First-principles data

Q: What does GGA-PBEsol give for tetragonal ordered Fe3Al0.5Ga0.5Si2 (space group I4/mmm, tetragonal) (under uniaxial strain of +1.5% in the [001] direction)?
A: The density of electronic states g(E) within roughly 0.4 eV on either side of the Fermi level is 0.645 states/eV per atom, the total energy per atom referenced to zero strain is 2.123 meV per atom and the uniaxial stress (+ tensile, − compressive) is 4.299 GPa.

Task: estimate the HSE result for orthorhombic ordered Ga1.5Al0.5NP (space group Cmm2, orthorhombic).
Answer: volume per atom 15.3 A^3/atom

Task: estimate the GGA-PBEsol result for Na2GeTeO6 (space group R-3) (remark: doubtful).
Answer: static dielectric constant κ 21.1

Task: estimate the SevenNet-0 (machine-learned potential) result for Ga4Al3PAs6 (space group R3m) (+3% uniaxial strain along [0001], other dimensions held).
Answer: total energy per atom referenced to zero strain 7.119 meV per atom and uniaxial stress (+ tensile, − compressive) 3.218 GPa